DFT results

Compound	Symmetry	System	Theory	Bader charge of Ag (in the lowest state) [e]	Magnetic moment of Ag (in the lowest state) [μB]	Relaxation volume (in the lowest state) [Å³]	Shortest Ag-Ti distance (in the lowest state) [Å]	Shortest Ag-Si distance (in the lowest state) [Å]
titanium silicocarbide	P6_3/mmc	Ag diffusion via vacancies, Si-site substitutional–vacancy pair, vacancy also on the Si site	r²SCAN	-0.92	0	6.7	2.77	2.89